Calculated properties

diffusion of the pair of substitutional Cu and a vacancy on Si sites along the coincidence interface of tetragonal WSi2(110) with Ti-terminated TiN(111), 4:9 supercell match, relative rotation 0.2°, with the strain (1.2% and 0.4%) applied to TiN
functional: DFT (PBEsol)
remark: the same calculation in r2SCAN missed its lab check; an idealized interface
E$_{seg}$ relative to the same defect in bulk WSi$_2$ (negative = bound): -0.47 eV